* wurtzite gallium(III) nitride, Ga-site As, defect charge of +2: r²SCAN shortest As–N distance around As (×4) 1.84 Å, As–N stretching force constant for the 4 nearest N neighbors 12.7 eV/Å²
* polar o-Hf0.5Zr0.5O2 with 6.25% of the cations replaced by Ge, film constrained in plane to the (111) net of the polar phase, biaxially strained by +2%, own lowest-energy orientation, alloy modeled by one Hf15Zr15Ge2O64 SQS: GGA-PBEsol (remark: not checked against measurements) shortest pseudocubic lattice parameter 5.048 Å, intermediate pseudo-cubic cell parameter 5.066 Å, length of the longest pseudocubic cell edge 5.319 Å
* Mo(CO)6 on the (0001) face of β-Si3N4 with surface densities of 6.0 nm⁻² F and 6.0 nm⁻² NH, undissociated, 0.67 molecules/nm²: CCSD(T)-corrected RPA+rSE//r2SCAN+rVV10 (remark: not checked against measurements) adsorption energy, defined as E(adsorbate/surface) − E(surface) − E(free adsorbate) -0.49 eV
* ruthenium monoaluminide (space group Pm-3m, No. 221), Mg solute, rich limits from the elemental reference phases or the onset of spontaneous vacancy formation, neglecting secondary compound phases: RPBE on r2SCAN geometries (remark: the same calculation in r2SCAN missed its lab check; this route is in doubt) equilibrium activation energy for diffusion by the Ru vacancy mechanism, relative to its most stable site (Ru-rich limit) 3.83 eV, activation energy for Al-vacancy-mediated diffusion at equilibrium under Ru-rich conditions, referenced to the most stable site 5.13 eV, activation energy for Ru-vacancy-mediated diffusion at equilibrium under Al-rich conditions, referenced to the most stable site 2.29 eV, equilibrium activation energy for diffusion by the Al vacancy mechanism, relative to its most stable site (Al-rich limit) 8.66 eV